c-Si, Au-Cr pair (Au(Si)–Crᵢ), net spin 3 μB at charge 0 and 4 μB at charge -1
functional: r2SCAN
remark: one charge would lose its carrier to a band; the carrier changes its orbital on the way; such barriers missed their lab check, and real ones can be far lower
classical capture barrier from the configuration-coordinate curves (electron capture at charge 0): 0.06 eV
Marcus capture barrier (electron capture at charge 0): 0.06 eV
Marcus capture barrier (hole capture at charge -1): 2.31 eV

β-Ga₂O₃, Li-vacancy pair (Li(Ga)–V(O)), on the Ga site with 4 O neighbours at a mean 1.84 Å and the O site with 3 Ga neighbours at a mean 1.91 Å, net spin 1 μB at charge +1 and 0 μB at charge 0
functional: HSE06
remark: the carrier changes its orbital on the way; such barriers missed their lab check, and real ones can be far lower
classical capture barrier from the configuration-coordinate curves (electron capture at charge +1): 0.56 eV
Marcus capture barrier (electron capture at charge +1): 0.85 eV

HfO2 (space group Pca21), Mg on Hf's site, net spin 1 μB at charge +1 and 0 μB at charge 0, in a metastable form at charge 0
functional: HSE06
remark: the same atoms are lower as another defect; from an extrapolated curve; such barriers missed their lab check, and real ones can be far lower
classical capture barrier from the configuration-coordinate curves (hole capture at charge 0): 0.02 eV
Marcus capture barrier (hole capture at charge 0): 0.03 eV

beta-Si₃N₄, Al-Si pair (Al(Si)–Si(N)), on the N site with 3 Si neighbours at a mean 1.73 Å, net spin 1 μB at charge +3 and 0 μB at charge +2, in a metastable form at charge +2
functional: DD-r²SCAN
remark: one charge is never the lowest (negative U); such barriers missed their lab check, and real ones can be far lower
classical capture barrier from the configuration-coordinate curves (hole capture at charge +2): 0.00 eV
Marcus capture barrier (hole capture at charge +2): 0.00 eV

wurtzite GaN (space group P63mc), P on N's site next to Sc on Ga's site, net spin 1 μB at charge +1 and 0 μB at charge 0
functional: DD-r²SCAN
remark: the pair isn't bound at some charges; such barriers missed their lab check, and real ones can be far lower
classical capture barrier from the configuration-coordinate curves (electron capture at charge +1): 2.49 eV

α-Al2O3 (space group R-3c), Bi on Al's site, net spin 0 μB at charge +2 and 1 μB at charge +1
functional: HISS
remark: such barriers missed their lab check, and real ones can be far lower
classical capture barrier from the configuration-coordinate curves (hole capture at charge +1): 0.58 eV
Marcus capture barrier (hole capture at charge +1): 0.38 eV

wurtzite AlN (space group P63mc), B on Al's site next to interstitial H, net spin 1 μB at charge 0 and 0 μB at charge -1, in a metastable form at charge -1
functional: r2SCAN
remark: one charge is never the lowest (negative U); such barriers missed their lab check, and real ones can be far lower
classical capture barrier from the configuration-coordinate curves (electron capture at charge 0): 0.09 eV
Marcus capture barrier (electron capture at charge 0): 0.09 eV
Marcus capture barrier (hole capture at charge -1): 2.09 eV

4H-SiC, Be-Ti pair (Be(Si)–Ti(Si)), on the hexagonal site of Si and the quasi-cubic site of Si, net spin 2 μB at charge 0 and 1 μB at charge -1
functional: HSE06
remark: the spin is unsure; the carrier changes its orbital on the way; from an extrapolated curve; such barriers missed their lab check, and real ones can be far lower
classical capture barrier from the configuration-coordinate curves (electron capture at charge 0): 1.93 eV
classical capture barrier from the configuration-coordinate curves (hole capture at charge -1): 0.01 eV

m-ZrO₂, substitutional Pt on the Zr site, net spin 1 μB at charge -1 and 0 μB at charge -2, in a metastable form at charge -2
functional: r2SCAN
remark: one charge is never the lowest (negative U); the host also self-traps holes; from an extrapolated curve; such barriers missed their lab check, and real ones can be far lower
classical capture barrier from the configuration-coordinate curves (hole capture at charge -2): 1.05 eV

wurtzite ZnO (space group P6₃mc, No. 186), Cu-vacancy pair (Cu(Zn)–V(Zn)), net spin 4 μB at charge +1 and 3 μB at charge 0
functional: r2SCAN
remark: the spin is unsure; one charge would lose its carrier to a band; from an extrapolated curve; such barriers missed their lab check, and real ones can be far lower
classical capture barrier from the configuration-coordinate curves (electron capture at charge +1): 1.45 eV

cubic C (space group Fd3̄m, No. 227), Zn substitutional, net spin 3 μB at charge +1 and 2 μB at charge 0
functional: DD-r²SCAN
remark: the spin is unsure; such barriers missed their lab check, and real ones can be far lower
classical capture barrier from the configuration-coordinate curves (hole capture at charge 0): 0.96 eV
Marcus capture barrier (hole capture at charge 0): 1.01 eV

hexagonal La₂O₃ (space group P3̄m1, No. 164), substitutional Sb on the La site, net spin 0 μB at charge 0 and 1 μB at charge -1
functional: DD-r²SCAN
remark: one charge is never the lowest (negative U); the host also self-traps holes; such barriers missed their lab check, and real ones can be far lower
classical capture barrier from the configuration-coordinate curves (hole capture at charge -1): 2.25 eV

ordered Hf₀.₅Zr₀.₅O₂ (space group Pc, No. 7), Ta-H pair (Ta(Hf)–Hᵢ), net spin 1 μB at charge +1 and 0 μB at charge 0, in a metastable form at charge +1
functional: HSE06
remark: one charge is never the lowest (negative U); a lower electronic state was found; one vibration describes it poorly; the host also self-traps holes; such barriers missed their lab check, and real ones can be far lower
classical capture barrier from the configuration-coordinate curves (hole capture at charge 0): 0.14 eV
Marcus capture barrier (hole capture at charge 0): 0.01 eV

tetragonal SrTiO₃, substitutional Os on the Ti site, net spin 0 μB at charge +4 and 1 μB at charge +3
functional: HSE06
remark: depends on the cell's size; may include a distortion of the host itself; such barriers missed their lab check, and real ones can be far lower
classical capture barrier from the configuration-coordinate curves (hole capture at charge +3): 0.00 eV

bixbyite In2O3 (space group Ia-3), Hg on In's site, on the In site with 6 O neighbours at a mean 2.19 Å, net spin 0 μB at charge +1 and 1 μB at charge 0
functional: r2SCAN
remark: such barriers missed their lab check, and real ones can be far lower
classical capture barrier from the configuration-coordinate curves (electron capture at charge +1): 0.06 eV
Marcus capture barrier (electron capture at charge +1): 0.15 eV

rock-salt MgO, substitutional Hg on the Mg site, net spin 1 μB at charge +1 and 0 μB at charge 0
functional: r2SCAN
remark: from an extrapolated curve; such barriers missed their lab check, and real ones can be far lower
classical capture barrier from the configuration-coordinate curves (hole capture at charge 0): 0.04 eV
Marcus capture barrier (hole capture at charge 0): 0.05 eV

Cu2O (space group Pn-3m), Mg on Cu's site, net spin 0 μB at charge +1 and 1 μB at charge 0
functional: HSE06
remark: it has rearranged away from the named sites; from an extrapolated curve; such barriers missed their lab check, and real ones can be far lower
classical capture barrier from the configuration-coordinate curves (electron capture at charge +1): 0.40 eV

bixbyite Y₂O₃, substitutional Si on the Y site, on the Y site with 6 O neighbours at a mean 2.28 Å, net spin 1 μB at charge 0 and 0 μB at charge -1, in a metastable form at charge -1
functional: r2SCAN
remark: one charge is never the lowest (negative U); a lower electronic state was found; one charge would lose its carrier to a band; such barriers missed their lab check, and real ones can be far lower
classical capture barrier from the configuration-coordinate curves (electron capture at charge 0): 0.27 eV
Marcus capture barrier (electron capture at charge 0): 0.26 eV

monoclinic InGaZnO₄ (space group P2/m, No. 10), W-F pair (W(In)–Fᵢ), with its cations ordered, on the In site with 6 O neighbours at a mean 2.19 Å, net spin 0 μB at charge +2 and 1 μB at charge +1, in a metastable form at charge +1
functional: HSE06
remark: such barriers missed their lab check, and real ones can be far lower
classical capture barrier from the configuration-coordinate curves (electron capture at charge +2): 0.04 eV
Marcus capture barrier (electron capture at charge +2): 0.04 eV
classical capture barrier from the configuration-coordinate curves (hole capture at charge +1): 0.50 eV
Marcus capture barrier (hole capture at charge +1): 0.40 eV

c-BN, H at an interstitial site, net spin 1 μB at charge 0 and 0 μB at charge -1, in a metastable form at charge 0
functional: HSE06
remark: such barriers missed their lab check, and real ones can be far lower
classical capture barrier from the configuration-coordinate curves (electron capture at charge 0): 0.67 eV
Marcus capture barrier (electron capture at charge 0): 0.05 eV
Marcus capture barrier (hole capture at charge -1): 0.91 eV

sinoite (Si₂N₂O), substitutional vanadium on the Si site, net spin 0 μB at charge +1 and 1 μB at charge 0
functional: HISS
remark: such barriers missed their lab check, and real ones can be far lower
classical capture barrier from the configuration-coordinate curves (hole capture at charge 0): 0.13 eV
Marcus capture barrier (hole capture at charge 0): 0.12 eV

ZB GaAs, substitutional Os on the Ga site, net spin 0 μB at charge +1 and 1 μB at charge 0
functional: DD-r²SCAN
remark: from an extrapolated curve; such barriers missed their lab check, and real ones can be far lower
classical capture barrier from the configuration-coordinate curves (electron capture at charge +1): 0.33 eV